Calculated properties

the (11-23) rhombohedral Ba2Zr7O16 surface (space group R-3) (terminated by 2 O over 3 O) was studied in r2SCAN meta-GGA, where its surface energy equals 0.85 J/m².

Within HSE06 hybrid DFT, V_F in monoclinic Rb2NaAl6F21 (space group C2) (site 4c at 0.14 0.72 0.12) (remark: By its imaginary polar vibration the perfect crystal would distort at 0 K, and these numbers are for the undistorted form) is found to have a transition level above valence band (+1/0) of 7.38 eV, a transition level below conduction band (+1/0) of 2.19 eV, a transition level above valence band (0/-1) of 8.24 eV and a transition level below conduction band (0/-1) of 1.32 eV.